| Compound | Space group | Case | Method | Remark | Result |
|---|---|---|---|---|---|
| α-Al2O3 | R-3c | Hg on Al's site, net spin 1 μB at charge 0 and 0 μB at charge -1 | r2SCAN | such energies were too low in their lab check | vertical emission energy for radiative capture of an electron by the defect in charge state 0 4.70 eV; optical ionization energy (vertical) for electron detrapping from charge -1 6.70 eV; vertical emission energy for radiative hole capture at charge state -1 0.45 eV; vertical valence-band-to-defect transition energy, initial charge 0 2.45 eV |
| HZO (HfZrO$_4$) | Pc | Rh-on-Hf substitution, spin state with total moment 1 μB for defect charge 0 and 0 μB for defect charge -1 | DD-r2SCAN | the host also self-traps holes; such values missed their lab check | vertical emission energy for radiative hole capture at charge state -1 1.35 eV; vertical valence-band-to-defect transition energy, initial charge 0 3.20 eV |
| 3C-silicon carbide | - | Co-on-Si substitution, spin state with total moment 4 μB for defect charge -1 and 3 μB for defect charge -2 | HISS | the spin is unsure; such values missed their lab check | vertical emission energy for radiative capture of an electron by the defect in charge state -1 0.41 eV; optical ionization energy (vertical) for electron detrapping from charge -2 0.99 eV; vertical emission energy for radiative hole capture at charge state -2 1.76 eV; vertical valence-band-to-defect transition energy, initial charge -1 2.34 eV |
| monoclinic ZrO2 | P21/c | Ag on Zr's site, net spin 0 μB at charge -1 and 1 μB at charge -2 | r2SCAN | such energies were too low in their lab check | vertical emission energy for radiative capture of an electron by the defect in charge state -1 1.55 eV; optical ionization energy (vertical) for electron detrapping from charge -2 3.57 eV |
| gallium nitride (GaN) | - | Li-on-Ga substitution adjacent to an Al-on-Ga substitution, spin state with total moment 3 μB for defect charge +1 and 2 μB for defect charge 0 | HISS | the same atoms are lower as another defect; the spin is unsure; such values missed their lab check | vertical emission energy for radiative capture of an electron by the defect in charge state +1 2.81 eV; vertical valence-band-to-defect transition energy, initial charge +1 1.24 eV |
| monoclinic HfO2 | P21/c | La on Hf's site next to interstitial Cu, net spin 1 μB at charge +1 and 0 μB at charge 0 | HISS | the host also self-traps holes; such values missed their lab check | vertical emission energy for radiative hole capture at charge state 0 1.26 eV; vertical valence-band-to-defect transition energy, initial charge +1 4.76 eV |
| silicon (Si) | - | Si interstitial adjacent to substitutional As, spin state with total moment 0 μB for defect charge +3 and 1 μB for defect charge +2 | HISS | one charge is never the lowest (negative U); the pair isn't bound at some charges; such values missed their lab check | vertical emission energy for radiative capture of an electron by the defect in charge state +3 0.75 eV; vertical valence-band-to-defect transition energy, initial charge +3 0.66 eV |
| gallium arsenide (GaAs) | - | O-on-As substitution, spin state with total moment 0 μB for defect charge +1 and 1 μB for defect charge 0 | DD-r2SCAN | one charge is never the lowest (negative U); such values missed their lab check | vertical emission energy for radiative capture of an electron by the defect in charge state +1 0.05 eV; optical ionization energy (vertical) for electron detrapping from charge 0 0.82 eV; vertical emission energy for radiative hole capture at charge state 0 0.53 eV; vertical valence-band-to-defect transition energy, initial charge +1 1.30 eV |
| wurtzite AlN | P63mc | Au on Al's site, net spin 2 μB at charge +2 and 3 μB at charge +1 | HSE06 | such energies were too low in their lab check | vertical emission energy for radiative capture of an electron by the defect in charge state +2 4.69 eV; vertical valence-band-to-defect transition energy, initial charge +2 0.91 eV |
| c-indium oxide | - | oxygen–indium divacancy, on In bonded to 6 O at 2.19 Å on average, magnetization 1 μB per cell at charge 0 and 0 μB per cell at charge -1 | r2SCAN | one charge is never the lowest (negative U); the host also self-traps holes; such energies were too low in their lab check | vertical emission energy for radiative hole capture at charge state -1 0.23 eV; vertical valence-band-to-defect transition energy, initial charge 0 1.63 eV |
| anatase titanium dioxide | I4$_1$/amd | N-on-O substitution, net spin moment: 1 μB for charge +4, 2 μB for charge +3, metastable defect configuration for charge +4 | HISS | it has rearranged away from the named sites; one charge is never the lowest (negative U); the host also self-traps holes; such values missed their lab check | vertical emission energy for radiative hole capture at charge state +3 0.16 eV |
| C | Fd-3m | Rh on C's site, net spin 0 μB at charge +1 and 1 μB at charge 0 | DD-r2SCAN | such values missed their lab check | vertical emission energy for radiative capture of an electron by the defect in charge state +1 2.26 eV; optical ionization energy (vertical) for electron detrapping from charge 0 2.92 eV; vertical emission energy for radiative hole capture at charge state 0 2.67 eV; vertical valence-band-to-defect transition energy, initial charge +1 3.32 eV |